Ir(acac)2/Ir(100), acac: acetylacetonate by rev-vdW-DF2 -> shortest bond from adsorbate Ir to surface Ir 2.50 Å, d_min(C–Ir), adsorbate C to surface Ir 2.16 Å, d_min(O–Ir), adsorbate O to surface Ir 2.00 Å, r_max(C–C), adsorbate-internal bonds 1.52 Å, maximum C–O bond distance in the adsorbate 1.45 Å, maximum Ir–O bond distance in the adsorbate 2.19 Å